| compound | space group | case | observed | functional | remark | result |
|---|---|---|---|---|---|---|
| silver magnesium gallium telluride AgMg2GaTe4 | I-42m | - | - | optPBE-vdW | - | volume per atom 33 Å3/atom |
| SnGe4C | I-4m2 | at 3 gigapascals | - | r2SCAN | - | length of lattice vector a 3.799 Å; unit cell dimension c 16.55 Å; ρ_calc 5.858 g/cm^3; nearest-neighbor distance averaged over all atoms 2.296 Å |
| Sc-Pt-In compound ScPt2In | P4/mmm | - | - | r2SCAN | - | density of states within about 0.2 eV of the Fermi energy 0.406 states/eV per atom; average Fermi velocity 6.058 10⁵ m/s; polycrystalline shear modulus in the Voigt-Reuss-Hill approximation 49.61 GPa; Hill Young's modulus EH 134.5 GPa; elastic stiffness constant C11 191.6 GPa; elastic stiffness constant C12 150.2 GPa |
| Zr-Ag-Cu compound Zr4AgCu | P4/mmm | - | - | MACE-MPA-0 (machine-learned potential) | - | E_f -0.1 eV per atom |
| Co2AlGe2 | P-3m1 | - | - | SCAN | - | calculated energy gap 0.0 eV |
| Hf-Nb-Zn compound Hf2NbZn | P4/mmm | - | - | r2SCAN | - | density of states within about 0.2 eV of the Fermi energy 1.091 states/eV per atom; average Fermi velocity 3.637 10⁵ m/s; direction-averaged Drude plasma frequency 5.077 eV; Drude ħω_p (ab-plane component) 5.691 eV; ρ × λ (directional average) 8.791 10⁻¹⁶ Ω m²; basal-plane resistivity scaling figure of merit (ρ0λ) 7.030 10⁻¹⁶ Ω m² |
| BAsO4 | F-43m | - | BAsO4 (tetragonal, I-4): density = 3.64 g/cm³ (298 K) | r2SCAN | - | ρ_calc 2.720 g/cm^3; nearest-neighbor distance averaged over all atoms 1.484 Å; length of lattice vector a 7.150 Å; mean bond length between the As site and its 4 nearest neighbours 1.645 Å |
| TiS2Br2 | C2/m | - | - | PBEsol+DMFT | - | largest lasting magnetic moment of any d shell in the paramagnetic regime 0.000 Bohr magnetons; largest instantaneous d-shell magnetic moment 1.419 Bohr magnetons |
| Cr-Pt-Pd compound CrPt2Pd | P4/mmm | - | - | vdW-DF-cx | - | E_f -0.2 eV per atom |
| barium samarium zirconium oxide Ba2SmZrO6 | C2/m | - | - | HSE06 | - | me* 1.80 m_0 |
| InAlBAs3 | Pmn2_1 | - | - | LDA | - | volume per atom 20 Å3/atom |
| SrCaNBr | P-3m1 | - | - | r²SCAN+rVV10+SOC | - | volume per atom 22 Å3/atom |
| HfVGa | Imma | - | - | r2SCAN | - | electron-phonon coupling constant λ 0.679; electron MFP at 300 K 1.905 nm |
| AuGeAs | P3m1 | - | - | PBEsol | without LO-TO splitting | ω_max(Γ) 153 cm^-1 |
| SrPbTeO6 | P312 | applied [0001]–[11-20] shear of +4.5% | - | r²SCAN0 | - | calculated Eg^dir 4.465 eV |
| Ta-Pd compound TaPd | P4/nmm | -1.5% (001) biaxial strain | - | r2SCAN | - | out-of-plane strain normal to (001) 1.929 % |